{"compound": "polar Pca2₁ phase of HfO2 with 3.12 cat.% Sr and compensating vacancies on 1.56% of O sites", "system": "(001) film at -1% biaxial strain, one quasi-random Hf31SrO63 cell, single domain, axis 1 the long one and 3 along the polarization as counted from fluorite", "method": "DFT-r2SCAN", "remark": "not checked against measurements", "piezoelectric tensor component e33 [C m⁻²]": -0.97, "piezoelectric tensor component e31 [C m⁻²]": -1.26, "piezoelectric tensor component e32 [C m⁻²]": -1.49, "piezoelectric tensor component e15 [C m⁻²]": -0.17, "piezoelectric tensor component e24 [C m⁻²]": 0.61}